Computed values

r2SCAN+rVV10 run on fluorinated (101̄0) facet of wurtzite-phase ZnO carrying 11.9 F per square nanometre, reaction Zn* + 2 F* + DME(g) → Zn vacancy + ZnF2(DME)(g) (DME = 1,2-dimethoxyethane) at a top Zn atom (originally bonded to 4 F and 1 O), 1.34 nm² cell (remark: not checked against measurements; the surface is metastable, as it has a lower form) finished: overall reaction energy per atom removed = 1.54 eV
r2SCAN+rVV10 run on YF₃(010) surface, reaction Y* + 3 F* + 3 CH4(g) → Y vacancy + Y(CH3)3(g) + 3 HF(g) at a top Y atom (originally bonded to 8 F), 1.66 nm² cell (remark: this method missed its lab check on which materials etch) finished: overall reaction energy per atom removed = 14.86 eV
rev-vdW-DF2//r2SCAN+rVV10 run on bulk NiCl2 (R-3m), etch reaction NiCl2(s) + HI(g) → NiClI(g) + HCl(g) (remark: only r2SCAN+rVV10 has a lab check's verdict) finished: overall reaction energy per atom removed = 1.76 eV
ωB97M-V//r2SCAN+rVV10 run on amorphous HfO₂ with 6.7 F/nm², reaction Hf* + 4 F* + 2 Hacac(g) → Hf vacancy + HfF2(acac)2(g) + 2 HF(g) at a top Hf atom (originally bonded to 5 F and 1 O), 1.19 nm² cell (remark: r2SCAN+rVV10 missed its lab check on which materials etch; one patch of a glass that a learned potential made; the surface is metastable, as it has a lower form) finished: overall reaction energy per atom removed = 3.73 eV
RPBE//r2SCAN+rVV10 run on solid LaF₃ (P-3c1), etch reaction LaF3(s) + HNMe2(g) → LaF2(NMe2)(g) + HF(g) (remark: only r2SCAN+rVV10 has a lab check's verdict) finished: overall reaction energy per atom removed = 3.91 eV
ωB97M-V//r2SCAN+rVV10 run on GaF₃(011̄2) surface at its five-coordinated site, reaction Ga* + 3 F* + HCOOH(g) → Ga vacancy + GaF2(HCOO)(g) + HF(g) at a top Ga atom (originally bonded to 5 F), 2.01 nm² cell (remark: r2SCAN+rVV10 missed its lab check on which materials etch) finished: overall reaction energy per atom removed = 4.10 eV
rev-vdW-DF2//r2SCAN+rVV10 run on surface-fluorinated monoclinic HfO₂(1̄11) (F coverage: 18.3 atoms/nm²), reaction Hf* + 4 F* + 2 PMe3(g) → Hf vacancy + HfF4(PMe3)2(g) at a top Hf atom (originally bonded to already come out onto the surface, 6.3 Å from its site, and has 6 F), in a rebuilt form of the surface, 1.31 nm² cell (remark: not checked against measurements; the surface has many rebuilt forms, and lower ones may exist; the surface is metastable, as it has a lower form) finished: overall reaction energy per atom removed = 0.74 eV
HSE06-D3(BJ)//r2SCAN+rVV10 run on surface-fluorinated α-Al₂O₃(0001), 10.2 F nm⁻², reaction Al* + 3 F* + 2 HCl(g) → Al vacancy + AlFCl2(g) + 2 HF(g) at a top Al atom (originally bonded to 3 F and 3 O), in a rebuilt form of the surface, 1.37 nm² cell (remark: r2SCAN+rVV10 missed its lab check on which materials etch; the starting site has a lower form; the surface has many rebuilt forms, and lower ones may exist) finished: overall reaction energy per atom removed = 4.85 eV
r2SCAN+rVV10 run on CuCl₂(001) surface, reaction Cu* + 2 Cl* + HI(g) → Cu vacancy + CuClI(g) + HCl(g) at a top Cu atom (originally bonded to 4 Cl), 1.67 nm² cell (remark: this method missed its lab check on which materials etch; a lower magnetic state may exist) finished: overall reaction energy per atom removed = 3.15 eV
ωB97M-V//r2SCAN+rVV10 run on LaCl₃(101̄0) surface, reaction La* + 3 Cl* + 3 CH4(g) → La vacancy + La(CH3)3(g) + 3 HCl(g) at a top La atom (originally bonded to 8 Cl), 1.96 nm² cell (remark: r2SCAN+rVV10 missed its lab check on which materials etch) finished: overall reaction energy per atom removed = 13.80 eV
RPBE//r2SCAN+rVV10 run on solid HfF₄ (C2/c), etch reaction HfF4(s) + Hhfac(g) → HfF3(hfac)(g) + HF(g) (remark: only r2SCAN+rVV10 has a lab check's verdict) finished: overall reaction energy per atom removed = 0.69 eV
rev-vdW-DF2//r2SCAN+rVV10 run on Ga₂O₃(010) (β phase, bare surface), reaction Ga* + 3 HCl(g) + 2 PMe3(g) → Ga vacancy holding 3 H + GaCl3(PMe3)2(g) at a top Ga atom (originally bonded to 3 O), 1.37 nm² cell (remark: not checked against measurements; the surface is metastable, as it has a lower form) finished: overall reaction energy per atom removed = -5.87 eV
rev-vdW-DF2//r2SCAN+rVV10 run on β-ZrF4(-111), reaction Zr* + 4 F* + Hacac(g) → Zr vacancy + ZrF3(acac)(g) + HF(g) at a top Zr atom (originally bonded to 6 F), 1.80 nm² cell (remark: r2SCAN+rVV10 missed its lab check on which materials etch) finished: overall reaction energy per atom removed = 1.90 eV
HSE06-D3(BJ)//r2SCAN+rVV10 run on solid ZrF₄ (C2/c), etch reaction ZrF4(s) + 3 HBr(g) → ZrFBr3(g) + 3 HF(g) (remark: only r2SCAN+rVV10 has a lab check's verdict) finished: overall reaction energy per atom removed = 2.62 eV
HSE06-D3(BJ)//r2SCAN+rVV10 run on amorphous AlOF, reaction Al* + 3 F* + 3 HCOOH(g) → Al vacancy + Al(HCOO)3(g) + 3 HF(g) at a top Al atom (originally bonded to 4 F and 2 O), in a rebuilt form of the surface, 1.39 nm² cell (remark: r2SCAN+rVV10 missed its lab check on which materials etch; one site of one small amorphous model) finished: overall reaction energy per atom removed = 5.12 eV
ωB97M-V//r2SCAN+rVV10 run on CaF₂(111) surface, reaction Ca* + 2 F* + 2 CH4(g) → Ca vacancy + Ca(CH3)2(g) + 2 HF(g) at a top Ca atom (originally bonded to 7 F), 1.52 nm² cell (remark: r2SCAN+rVV10 missed its lab check on which materials etch) finished: overall reaction energy per atom removed = 12.06 eV
HSE06-D3(BJ)//r2SCAN+rVV10 run on bixbyite-structure In₂O₃(111) fluorinated to 3.4 F per nm², reaction In* + 3 F* + PMe3(g) → In vacancy + InF3(PMe3)(g) at a top In atom (originally bonded to 3 O and 3 F), 1.78 nm² cell (remark: not checked against measurements) finished: overall reaction energy per atom removed = 4.45 eV
ωB97M-V//r2SCAN+rVV10 run on bulk Y2O3 (Ia-3), etch reaction 1/2 Y2O3(s) + 3 HCl(g) + 2 CO(g) → YCl3(CO)2(g) + 1.5 H2O(g) (remark: only r2SCAN+rVV10 has a lab check's verdict) finished: overall reaction energy per atom removed = 0.20 eV
HSE06-D3(BJ)//r2SCAN+rVV10 run on 5-fold site of α-AlF₃(011̄2), reaction Al* + 3 F* + 3 HBr(g) → Al vacancy + AlBr3(g) + 3 HF(g) at a top Al atom (originally bonded to 5 F), 1.92 nm² cell (remark: r2SCAN+rVV10 missed its lab check on which materials etch) finished: overall reaction energy per atom removed = 5.62 eV
ωB97M-V//r2SCAN+rVV10 run on ScF₃(100) surface at its five-coordinated site, reaction Sc* + 3 F* + 3 Sn(acac)2(g) → Sc vacancy + Sc(acac)3(g) + 3 SnF(acac)(g) at a top Sc atom (originally bonded to 5 F), 1.62 nm² cell (remark: r2SCAN+rVV10 missed its lab check on which materials etch; the vacancy's form may be peculiar to r2SCAN+rVV10) finished: overall reaction energy per atom removed = 3.50 eV
ωB97M-V//r2SCAN+rVV10 run on fluorinated anatase TiO₂(101) (10.3 F nm⁻²), reaction Ti* + 4 F* + 4 Hhfac(g) → Ti vacancy + Ti(hfac)4(g) + 4 HF(g) at a top Ti atom (originally bonded to 4 O and 2 F), 1.16 nm² cell (remark: r2SCAN+rVV10 missed its lab check on which materials etch) finished: overall reaction energy per atom removed = 4.35 eV
HSE06-D3(BJ)//r2SCAN+rVV10 run on solid InF₃ (R-3c), etch reaction InF3(s) + HI(g) → InF2I(g) + HF(g) (remark: only r2SCAN+rVV10 has a lab check's verdict) finished: overall reaction energy per atom removed = 2.17 eV
ωB97M-V//r2SCAN+rVV10 run on MnCl₂(101̄4) surface, reaction Mn* + 2 Cl* + 2 CH4(g) → Mn vacancy + Mn(CH3)2(g) + 2 HCl(g) at a top Mn atom (originally bonded to 5 Cl), 1.58 nm² cell (remark: r2SCAN+rVV10 missed its lab check on which materials etch) finished: overall reaction energy per atom removed = 7.41 eV
r2SCAN+rVV10 run on bulk Cu2O (Pn-3m), etch reaction 1/2 Cu2O(s) + HCOOH(g) → Cu(HCOO)(g) + 0.5 H2O(g) finished: overall reaction energy per atom removed = 2.65 eV